Calculated properties

formula & symmetry & system & functional & remark & result \\
\hline
monoclinic NbW$_{2}$S$_{3}$Te$_{3}$ & Cm & V$_{W}$[0] (10-fold site), 27-atom cell & hybrid DFT (HSE06) & - & N(E) within ~0.4 eV of E$_{F}$ 0.294 states/eV per atom \\
trigonal Mg$_{3}$RhPt$_{2}$ & P$\bar{3}$m1 & Pt$_{Mg}$[0] (next to 7 Pt and 1 Rh), 48-atom cell & OFR2 & - & N(E) within ~0.4 eV of E$_{F}$ 0.301 states/eV per atom \\
VTi3C3N & R3m & P substituting for N, 1 in 4 & DFT (r2SCAN) & - & N(E) within ~0.4 eV of E$_{F}$ 0.329 states/eV per atom \\
MnGa2 & P4/mmm & Mo substituting for Mn, 25% Mo & LAK & - & N(E) within ~0.4 eV of E$_{F}$ 0.355 states/eV per atom; DOS spin polarization near E$_{F}$ -30.57 %; total spin moment per cell 8.677 μ_B; largest local magnetic moment (spin contribution) 3.498 μ_B \\
rhombohedral La$_{2}$AsBi & R$\bar{3}$m & S$_{Bi}$, 1 in 7 & DFT (r2SCAN) & doubtful: the average over energy may be far from the value at the Fermi level itself, and can even change the other way & N(E) within ~0.4 eV of E$_{F}$ 0.171 states/eV per atom \\
Cd4SnS5 & I4/mmm & - & BEEF-vdW & - & N(E) within ~0.4 eV of E$_{F}$ 0.103 states/eV per atom \\
orthorhombic Y$_{5}$Ir$_{2}$Pb & Fmmm & Ti$_{Y}$ (3-fold site), 1 in 20 & hybrid DFT (HSE06) & - & N(E) within ~0.4 eV of E$_{F}$ 0.761 states/eV per atom \\
tetragonal Rh$_{2}$ZnIn$_{2}$ & P4/mbm & V$_{In}$[0], 30-atom cell & r2SCAN+rVV10+SOC & - & N(E) within ~0.4 eV of E$_{F}$ 0.332 states/eV per atom \\
tetragonal TiCu$_{3}$Zn$_{4}$ & P4/mmm & Li$_{Cu}$ (site 3 of 3), 1 in 12 & BEEF-vdW & - & N(E) within ~0.4 eV of E$_{F}$ 0.497 states/eV per atom \\
hexagonal SrZn$_{2}$ & P6/mmm & In$_{Zn}$, 1 in 24 & hybrid DFT (HSE06) & - & N(E) within ~0.4 eV of E$_{F}$ 0.599 states/eV per atom \\
hexagonal Ti$_{5}$Si$_{3}$ & P6$_{3}$/mcm & - & DFT (PBEsol) & - & N(E) within ~0.4 eV of E$_{F}$ 0.694 states/eV per atom \\
orthorhombic Ba$_{2}$Ga$_{3}$Si & Fmmm & - & hybrid DFT (HSE06) & - & N(E) within ~0.4 eV of E$_{F}$ 0.346 states/eV per atom \\